First-principles data

r2SCAN with spin–orbit coupling predicts that Ga2 Pd9 V1 [P4/mmm] has a MAE/V of 0.043 MJ/m³ and a MAE of 0.047 meV per magnetic atom. r2SCAN+rVV10 gives Hg1 In2 S3 Te1 [P1] a principal EFG component V$_{zz}$ at the Hg site of -9.44 ×10²¹ V/m², an EFG asymmetry (Hg) of 0.22, a magnitude of the Hg quadrupole coupling constant of 88.3 MHz and a maximum mercury nuclear quadrupole resonance (NQR) frequency of 44.5 MHz. r2SCAN meta-GGA predicts that Pt1 Rh1 Sn2 [P$\bar{3}$m1] has a principal EFG component V$_{zz}$ at the Pt site of -27.5 ×10²¹ V/m² and an EFG asymmetry (Pt) of 0.00. r2SCAN with spin–orbit coupling gives Ni12 Ti3 Zn1 [P4/mmm] a MAE/V of 0.021 MJ/m³ and a MAE of 0.024 meV per magnetic atom.